Simulation summary

1. F-covered Ru(0001) (1.0 F atoms per nm² on the terrace), etch step *RuO + *F → RuOF(g) (the Ru is an adatom, and takes F from the terrace), 1.01 nm² cell: r2SCAN+rVV10 (remark: not checked against measurements; a structure isn't fully relaxed) reaction energy with the products still adsorbed -0.29 eV, energy of reaction forming the adsorbed product, lowest-energy structure found -0.47 eV